ZnAg2Ca (No. 63) by r2SCAN → reflectance at 450 nm 75 %, reflectance at 550 nm 77 %, reflectance at 633 nm 80 %, reflectance at 650 nm 79 %
TiHfCa2As4 (No. 10) by r2SCAN → reflectance at 450 nm 35 %, reflectance at 550 nm 34 %, reflectance at 633 nm 40 %, reflectance at 650 nm 43 %
Zn2IrLa (No. 160) by r2SCAN → reflectance at 450 nm 51 %, reflectance at 550 nm 57 %, reflectance at 633 nm 61 %, reflectance at 650 nm 60 %
Al7Cr (No. 225) by r2SCAN → reflectance at 450 nm 71 %, reflectance at 550 nm 77 %, reflectance at 633 nm 75 %, reflectance at 650 nm 74 %
La2MgPd4Sn3 (P-4m2) by r2SCAN → reflectance at 450 nm 31 %, reflectance at 550 nm 51 %, reflectance at 633 nm 52 %, reflectance at 650 nm 52 %
LuOs2Si2 (I4/mmm) by r2SCAN → reflectance at 450 nm 35 %, reflectance at 550 nm 36 %, reflectance at 633 nm 41 %, reflectance at 650 nm 45 %
Zn2Cu3V (No. 123) by r2SCAN → reflectance at 450 nm 59 %, reflectance at 550 nm 57 %, reflectance at 633 nm 60 %, reflectance at 650 nm 61 %
InIrTb (No. 189) by r2SCAN → reflectance at 450 nm 52 %, reflectance at 550 nm 46 %, reflectance at 633 nm 49 %, reflectance at 650 nm 52 %
Ru2Y3Si4 (No. 12) by r2SCAN → reflectance at 450 nm 44 %, reflectance at 550 nm 44 %, reflectance at 633 nm 45 %, reflectance at 650 nm 46 %
Ga3Ag2Ca2 (No. 12) by r2SCAN → reflectance at 450 nm 63 %, reflectance at 550 nm 63 %, reflectance at 633 nm 63 %, reflectance at 650 nm 63 %
Zr4Se5S (No. 12) by r2SCAN → reflectance at 450 nm 39 %, reflectance at 550 nm 45 %, reflectance at 633 nm 52 %, reflectance at 650 nm 52 %
Au2AgCa3 (No. 123) by r2SCAN → reflectance at 450 nm 48 %, reflectance at 550 nm 52 %, reflectance at 633 nm 53 %, reflectance at 650 nm 55 %